First-principles data

| compound | system | functional | remark | result |
|---|---|---|---|---|
| 180° domain wall on (010) in polar orthorhombic (Pca21) HfO2 | Pbca-type wall, reversed tetragonal mode, unshifted polar layers, under 0% a-axis and -3% b-axis strain | r2SCAN+rVV10 | not checked against measurements | coherent domain-wall motion barrier per step, with O kept in its cation tetrahedron 655.5 mJ/m²; intrinsic coercive field for rigid wall motion at 0 K, with O atoms staying within their cation tetrahedra 37 MV/cm; polarisation jump ΔP across the wall, oxygen not leaving its cation tetrahedron 118.8 μC/cm² |
| 180° domain wall on (100) in polar orthorhombic (Pca21) ZrO2 | model with retained tetragonal pattern and half-cell polar-layer offset, +1% biaxial strain perpendicular to the polarization axis | HSE06 on r2SCAN+rVV10 geometries | not checked against measurements; no true barrier, as the top lies below an end in this method | coherent domain-wall motion barrier per step, with O kept in its cation tetrahedron -8.6 mJ/m² |
| the 180° domain wall on (010) in polar orthorhombic (Pca21) Hf0.75Zr0.25O2 | with the tetragonal pattern kept and the polar layers in register, cations ordered with one Zr in each 12-atom cell | LDA on r2SCAN+rVV10 geometries | not checked against measurements; may be far too low, as this method favours a form midway through the step | coherent domain-wall motion barrier per step, with O kept in its cation tetrahedron 46.1 mJ/m² |